DFT results

Task: estimate the DFT (r2SCAN) result for the (100) surface of LaTi2Rh2 in I4/mmm (4.3 Å film).
Answer: work function 3.6 eV